First-principles data

DFT (PBEsol) gives W2TaCN2 (space group P-6m2) a mass density of 15.81 g/cc, an average nearest-neighbor distance of 2.187 Å, a lattice parameter along the a axis of 2.896 Å, a unit-cell parameter c of 8.512 Å and a mean bond length between the W site and its 6 nearest neighbours of 2.183 Å.
DFT (r2SCAN) predicts that epsilon-ZrH2 (-1.2% uniaxial deformation along [100]) has a density of states within about 0.2 eV of the Fermi energy of 0.213 states/eV per atom, a mean Fermi velocity ⟨vF⟩ of 4.309 10⁵ m/s, an intraband plasma frequency ωp (isotropic average) of 3.713 eV, a ρ0λ averaged over transport directions of 18.96 10⁻¹⁶ Ω m², a strain energy of 0.612 meV/atom and a uniaxial stress (+ tensile, − compressive) of -1.865 GPa.